Computed values

NaRhF6 (space group Fm-3m) by PBEsol => lowest optical phonon at the zone centre (negative if imaginary) -27.49 cm⁻¹
Ba4Sr4Ca5 (space group I4/m), (100) face, thickness t = 22.2 Å by r2SCAN+D3(BJ) (remark: doubtful: it includes the strain energy of another functional's geometry) => surface energy 0.42 J/m²
Ta4SnC2As (space group P-6m2), neutral C vacancy (V_C), supercell of 32 atoms by r2SCAN => density of states within about 0.4 eV of the Fermi level 0.372 states/eV per atom
CuHg2AlSe4 (space group I-4) by revPBE0+SOC => calculated widest gap near the Fermi level 1.462 eV, calculated gap between filled and empty levels 1.462 eV
hcp Au (space group P6_3/mmc), (11-20) face, thickness t = 7.1 Å by HSE06 (remark: doubtful) => work function 4.92 eV; vs experiment: Au (Fm-3m): work function = 5.3 eV
MgScRh4 (space group F-43m) by PBEsol => lattice constant a 7.229 Å
SrPb4SeS4 (space group Imm2) by HSE06 => energy of mixing from SrPb4Se5 and SrPb4S5 in the Immm structure -0.334 meV/atom
SrFeB (space group P4/nmm), (100) face, thickness t = 9.2 Å by PBEsol => surface energy 1.43 J/m²
Mg2ZnS2Se (space group Cmc2_1) by PET-MAD-S 1.6+D3(BJ) (machine-learned potential) => lowest optical phonon at the zone centre (negative if imaginary) 66.88 cm⁻¹
TiCu2 (space group Cmcm), (010) surface, 9.0 Å film by HSEsol => calculated band gap 0.00 eV
Y6AsSb5 (space group C2/m) by MACE-MPA-0 (machine-learned potential) (remark: without LO-TO splitting) => highest zone-center phonon 173 cm⁻¹
ordered Sc0.5Al0.5N (space group P4/nmm), (101) face, thickness t = 11.5 Å by SCAN+rVV10 (remark: doubtful: it includes the strain energy of another functional's geometry) => surface energy 3.14 J/m²
Hf2Ge (space group I4/mcm), substitutional Pt impurity at the Ge site (Pt_Ge), 1 of 8 replaced by PET-OMat-S (machine-learned potential) => substitution energy -0.01 eV
ReAl12 (space group Im-3) by PET-OMAD-S (machine-learned potential) => formation energy -0.11 eV per atom
Sc7Co2S2 (space group Imm2), (010) face, thickness t = 6.8 Å by HSE06 => work function 3.80 eV
In3Ga5P7Sb (space group Pm), substitutional Ti impurity at the In site (Ti_In) (site 2 of 3), 1 of 6 replaced by PBEsol (remark: doubtful: the moment doesn't fit the electron count, so bands are partly filled on this k-mesh) => calculated gap between filled and empty levels 0.000 eV
MnFe3Co3 (space group Fmm2) by PBEsol => density of states within about 0.4 eV of the Fermi level 1.192 states/eV per atom, spin polarisation near the Fermi level -20.49 %, largest spin moment on one atom 2.551 μB
Zr2TiTe6 (space group C2/m), sheet, 1 layer thick by r2SCAN+D3(BJ) => cleavage energy 0.39 J/m²
Pt5Ag3 (space group Cm) by MGGAC => density of states within about 0.4 eV of the Fermi level 0.693 states/eV per atom
In7P4AsSb2 (space group Cm), N substituting for P (site 2 of 4), 1 in 12 by r2SCAN0 => calculated widest gap near the Fermi level 1.040 eV, calculated gap between filled and empty levels 1.040 eV
Mg2Hg2Se3S (space group Pm) by r2SCAN => density 5.540 g/cm³, mean distance to the nearest neighbour 2.539 Å, lattice constant a 5.996 Å, lattice constant b 4.258 Å, lattice constant c 8.438 Å, β of the conventional cell 90.09 °
Ca2Au4Zn3Sn (space group P-4m2), neutral Zn vacancy (8-fold site), 30-atom cell, from the pure elements by LDA (remark: doubtful: it includes the strain energy of another functional's geometry) => formation energy 1.08 eV
Cu10Sn5Te13I2 (space group P1), near pair by r2SCAN => lattice constant a 9.730 Å, lattice constant b 9.796 Å, lattice constant c 10.69 Å, shortest distance between the two I atoms 3.808 Å
Bi3O4Br (space group P4/mmm), substitutional Pb impurity at the Bi site (Pb_Bi) (8-fold site), 1 of 12 replaced by HSE06 => calculated gap between filled and empty levels 1.116 eV, net spin moment of the cell 1 μB, largest spin moment on one atom 0.329 μB
Hf3RhCu2 (space group P4/mmm) by PBEsol => density of states within about 0.2 eV of the Fermi level 1.056 states/eV per atom, shear modulus (Hill average) 37.48 GPa, Young's modulus (Hill average) 104.1 GPa, elastic constant C11 185.4 GPa, elastic constant C12 157.6 GPa, elastic constant C13 133.1 GPa
Hf2ZrTiS8 (space group P3m1) by AK13 => calculated widest gap near the Fermi level 0.909 eV, calculated gap between filled and empty levels 0.909 eV
Hf3S2Se3Te (space group Cm), neutral interstitial Te (Te_i), 27-atom supercell, referenced to the pure elements by r2SCAN+D3(BJ)-ATM+SOC (remark: doubtful: it includes the strain energy of another functional's geometry) => formation energy 2.69 eV
TaW3S4Se4 (space group Pmm2), substitutional Cl impurity at the Se site (Cl_Se) (next to 3 W), 1 of 8 replaced by r2SCAN+D3(BJ) => density of states within about 0.4 eV of the Fermi level 0.282 states/eV per atom
Zr3PbO8 (space group I-42m), neutral O vacancy (4-fold site), 24-atom cell by HSE06 => calculated widest gap near the Fermi level 3.286 eV, calculated gap between filled and empty levels 3.286 eV
Pt2GeSi (space group Pmc21), (100) surface, 9.1 Å film by r2SCAN+SOC => work function 4.93 eV
ordered GaP0.375As0.625 (space group R3m), neutral As vacancy (V_As) (site 3 of 5), supercell of 48 atoms by GAM => calculated gap between filled and empty levels 0.000 eV
ZrVN2 (space group P4/mmm) by PBEsol => magnetic moment 0.20 μB per atom